Computed values

Crystal & Space group & System & Theory & Remark & Result \\
\hline
FePb2 & Fmmm & - & PBEsol & - & theoretical density 12.36 g/cm^3; mean nearest-neighbour distance 2.835 Å; a-axis lattice constant 5.448 Å; b lattice parameter 9.611 Å; cell parameter along the c axis 9.655 Å; average of the 15 shortest interatomic distances from the Pb site 3.306 Å \\
La$_2$SeO & P4/mmm, tetragonal & - & LDA & doubtful: the cell and its end members may not have kept one structure & mixing energy relative to LaSe and LaO in the Fm$\bar{3}$m structure 405.8 meV/atom \\
IrC & P6$_3$/mmc, hexagonal & - & r2SCAN & without LO-TO splitting & highest optical phonon frequency at Γ 116 1/cm \\
CuAg$_3$Si$_2$Se$_6$ & P1, triclinic & at 1.5 GPa & HSE06 & - & longest Se–neighbour distance in the first coordination sphere 2.695 Å; volumetric change -2.739 % \\